Task: estimate the transition-state theory on r²SCAN+rVV10 result for the reaction O-[C3H9Si]* + Ir(MeCp)(chd) → O-Ir(chd)* + [C3H9Si]MeCp (Ir(MeCp)(chd) = (1,3-cyclohexadiene)(methylcyclopentadienyl)iridium) at a full inhibitor layer of (dimethylamino)trimethylsilane (bound by SiMe3(NMe2) + H* → SiC3H9* + C2H7N; 2.8 per nm²), less one molecule per cell, on a-SiO2 with a surface OH coverage of 4.1 per nm² (1.45 nm² slab cell, gas phase at 10 Pa) (remark: not checked against measurements; from a constrained structure, not a true saddle; one patch of a glass that a learned potential made; the final products' energy is unknown; the slab has a lower form; with estimated vibrations).
Answer: lg(r_net / s⁻¹) per site, competing pathways excluded, T = 150 °C -34.4, lg(r_net / s⁻¹) per site, competing pathways excluded, T = 250 °C -28.2 and lg(r_net / s⁻¹) per site, competing pathways excluded, T = 350 °C -23.9